ZrBe13 (Fm-3c): calculated and measured properties

Density
- experiment: 2.73 g/cm³ (298 K)
- calculated, r²SCAN+rVV10: 2.78 g/cm³
- calculated, r2SCAN meta-GGA: 2.77 g/cm³

Bulk modulus
- experiment: 122 GPa (D2_3)
- calculated, r2SCAN meta-GGA: 127 GPa

Band gap
- experiment: 0 eV (a metal, no gap)
- calculated, r2SCAN meta-GGA: 0.00 eV
- calculated, r²SCAN+rVV10: 0.00 eV

Shear modulus
- experiment: 131 GPa (D2_3)
- calculated, r2SCAN meta-GGA: 141 GPa

Young's modulus
- experiment: 289 GPa (293 K)
- calculated, r2SCAN meta-GGA: 308 GPa